{"compound": "shorted metal-ferroelectric-metal structure of Pca2_1 Hf0.5Zr0.5O2(001) with N-terminated NbN(111) as top and bottom electrodes", "system": "8 cation planes thick, ordered alloy, rock-salt NbN strained to fit the film, abrupt single-domain model, polarization counted from cubic fluorite", "method": "LDA on r²SCAN+rVV10 geometries", "remark": "the same calculation in HSE06 missed its lab check; an electrode reconstructed", "Schottky barrier for electrons ΦBn (P away from the contact) [eV]": 1.79, "electron Schottky barrier height with polarization pointing toward the interface [eV]": 3.05, "p-type Schottky barrier with polarisation pointing away from the interface [eV]": 2.29, "depth of the valence-band maximum below the electrode Fermi level (P toward the interface) [eV]": 1.02}
{"compound": "a shorted capacitor of wurtzite Ga0.67Sc0.33N (0001) between Pt(111) electrodes", "system": "8 cation planes thick, ordered alloy with zigzag chains of the rarer cation, fcc Pt strained to fit the film, abrupt single-domain model", "method": "HSE06 band edges on the r²SCAN+rVV10 line-up", "remark": "this method missed its lab check", "Schottky barrier for electrons ΦBn (P away from the contact) [eV]": 2.46, "electron Schottky barrier height with polarization pointing toward the interface [eV]": 2.73, "p-type Schottky barrier with polarisation pointing away from the interface [eV]": 1.87, "depth of the valence-band maximum below the electrode Fermi level (P toward the interface) [eV]": 1.60}
{"compound": "tetragonal (P4mm) PbTiO3(001) sandwiched between short-circuited Al(001) electrodes", "system": "17 cation planes thick, ending in PbO, fcc Al strained to fit the film, abrupt single-domain model", "method": "PBEsol with a finer k-mesh on r²SCAN+rVV10 geometries", "remark": "the same calculation in HSE06 missed its lab check; sensitive to the k-mesh; a band edge is near the Fermi level in r2SCAN+rVV10, so carriers may spill into the film", "Schottky barrier for electrons ΦBn (P away from the contact) [eV]": 0.47, "electron Schottky barrier height with polarization pointing toward the interface [eV]": 0.16, "p-type Schottky barrier with polarisation pointing away from the interface [eV]": 1.22, "depth of the valence-band maximum below the electrode Fermi level (P toward the interface) [eV]": 1.53}
{"compound": "P4mm PbTiO3(001) ferroelectric capacitor with RuO2-terminated SrRuO3(001) top and bottom electrodes in short circuit", "system": "17 cation planes thick, ending in PbO, cubic perovskite SrRuO3 strained to fit the film, abrupt single-domain model, with Sr in place of all the outermost cations at its top interface, polarized away from the top interface", "method": "spin-polarized r²SCAN+rVV10 on geometries relaxed without spin", "remark": "the same calculation in HSE06 missed its lab check; sensitive to spin; a band edge is near the Fermi level in r2SCAN+rVV10, so carriers may spill into the film", "Schottky barrier for electrons ΦBn (P away from the contact) [eV]": 1.50, "electron Schottky barrier height with polarization pointing toward the interface [eV]": 0.21, "p-type Schottky barrier with polarisation pointing away from the interface [eV]": 0.45, "depth of the valence-band maximum below the electrode Fermi level (P toward the interface) [eV]": 1.73}
{"compound": "a shorted capacitor of polar (Pca21) Hf0.5Zr0.5O2 (001) between Ti-ended TiN(111) electrodes", "system": "8 cation planes thick, ordered alloy, rock-salt TiN strained to fit the film, abrupt single-domain model, polarization counted from cubic fluorite, with 1/2 O added for each outermost cation at its top interface, polarized toward the top interface", "method": "PBEsol on r²SCAN+rVV10 geometries", "remark": "the same calculation in HSE06 missed its lab check", "Schottky barrier for electrons ΦBn (P away from the contact) [eV]": 0.74, "electron Schottky barrier height with polarization pointing toward the interface [eV]": 0.39, "p-type Schottky barrier with polarisation pointing away from the interface [eV]": 3.31, "depth of the valence-band maximum below the electrode Fermi level (P toward the interface) [eV]": 3.66}
{"compound": "a shorted capacitor of tetragonal (P4mm) BaTiO3 (001) between RuO2-ended SrRuO3(001) electrodes", "system": "17 cation planes thick, ending in BaO, at -2% biaxial strain, cubic perovskite SrRuO3 strained to fit the film, abrupt single-domain model", "method": "LDA on r²SCAN+rVV10 geometries", "remark": "the same calculation in HSE06 missed its lab check; sensitive to spin; carriers spilled into the film in r2SCAN+rVV10, so barriers and fields reflect a pinned band edge, not the interface", "Schottky barrier for electrons ΦBn (P away from the contact) [eV]": 0.93, "electron Schottky barrier height with polarization pointing toward the interface [eV]": -0.24, "p-type Schottky barrier with polarisation pointing away from the interface [eV]": 0.87, "depth of the valence-band maximum below the electrode Fermi level (P toward the interface) [eV]": 2.03}
{"compound": "shorted metal-ferroelectric-metal structure of Pca2_1 HfO2(001) with Ta-terminated TaN(111) as top and bottom electrodes", "system": "8 cation planes thick, rock-salt TaN strained to fit the film, abrupt single-domain model, polarization counted from cubic fluorite", "method": "r²SCAN+rVV10", "remark": "the same calculation in HSE06 missed its lab check; an electrode reconstructed", "Schottky barrier for electrons ΦBn (P away from the contact) [eV]": 1.27, "electron Schottky barrier height with polarization pointing toward the interface [eV]": 1.94, "p-type Schottky barrier with polarisation pointing away from the interface [eV]": 3.73, "depth of the valence-band maximum below the electrode Fermi level (P toward the interface) [eV]": 3.06}
{"compound": "shorted MIM capacitor with Mo(110) electrodes and a tetragonal (P42/nmc) Hf0.5Zr0.5O2(100) dielectric", "system": "8 cation planes thick, ordered alloy, clamped to the polar phase's lattice, pseudocubic indices, fourfold axis in the plane along the polar phase's long axis, bcc Mo strained to fit the film, abrupt single-domain model", "method": "TASK on r²SCAN+rVV10 geometries", "remark": "the same calculation in HSE06 missed its lab check", "n-type Schottky barrier height ΦBn (mean of the two interfaces) [eV]": 1.40, "hole barrier height averaged over both interfaces [eV]": 4.12}